Simulation summary

Calculations on K5AuAs2 (space group P63/mmc) (-0.8% (10-10) biaxial strain) with PBEsol yield an electron effective mass m* of 0.24 mₑ.
With r2SCAN, we obtain for rubidium hexafluoronickelate(IV) (space group Fm-3m) an electron effective mass m* of 3.40 mₑ.
With PBEsol, we obtain for Ba3ZrTi2O9 (space group Cmm2) (at 2.5 GPa) an electron effective mass m* of 0.60 mₑ.
With PBE+D3(BJ), we obtain for ScAgBr4 (space group P2/m) (remark: doubtful) an electron effective mass m* of 1.49 mₑ.
With PBEsol, we obtain for Ca2BiTaO6 (space group I4/m) an electron effective mass m* of 0.66 mₑ.
With PBE, we obtain for KAgAlF5 (space group Pmmm) (applied [001]–[100] shear of +3.38%) an electron effective mass m* of 0.65 mₑ.
With SCAN, we obtain for Ge7Si3 (space group R3m) (remark: doubtful) an electron effective mass m* of 0.14 mₑ.
Calculations on SnZnSSe (space group P-6m2) with LDA (remark: doubtful) yield an electron effective mass m* of 0.71 mₑ.
Calculations on Cs2TaNbO6 (space group Pmm2) (-1.2% (001) biaxial strain) with PBE (remark: doubtful) yield an electron effective mass m* of 0.54 mₑ.
With r2SCAN, we obtain for potassium hexafluoroarsenate (space group R-3) an electron effective mass m* of 0.89 mₑ.
With PBE, we obtain for Tl2LaLuS4 (space group C2/m) (remark: doubtful) an electron effective mass m* of 0.72 mₑ.
Calculations on KLi3H8N4 (space group I-4) with PBEsol yield an electron effective mass m* of 0.56 mₑ.